Calculations on thermal ALD of CuAl on Al/Cu-terminated η2-CuAl(001) (axes b < c < a) from Cu(P(CH3)3)(acac), then Al(CH3CH(CH2)CH3)3 (doses: 10 Pa for 2 s then 100 Pa for 10 s, with 5 s purges, acac: acetylacetonate) with a mean-field microkinetic model on rev-vdW-DF2 (worse than guessing on published processes) (remark: this model missed its lab check; growth from the precursor alone may be false; the model has no sink for the precursor's carbon, so any that stays limits growth; saturation is unsure, as dense layers rebuild the surface; growth, off the film's composition, with solid Al2O3 favoured; the co-reactant alone keeps depositing its own metal; not yet steady) yield a net Al growth per cycle (400 °C) of 17 atoms/nm² and a net Cu growth per cycle (400 °C) of 0.88 atoms/nm².
Calculations on thermal atomic layer deposition of Ni₂Al₃ from sequential pulses of allyl(cyclopentadienyl)nickel(II) and Al(CH₃)₃ on the Al-terminated Ni₂Al₃(101̄1) surface (doses: 10 Pa for 2 s then 100 Pa for 10 s, with 5 s purges) with a mean-field microkinetic model on RPBE//rev-vdW-DF2 (worse than guessing on published processes) (remark: this model missed its lab check; growth from the precursor alone may be false; the model has no sink for the precursor's carbon, so any that stays limits growth; no growth of Ni2Al3, with solid C favoured; that may be false, as this functional puts deposition too far uphill) yield a net Al growth per cycle (200 °C) of 0.0052 atoms/nm² and a net Ni growth per cycle (200 °C) of 0.00 atoms/nm².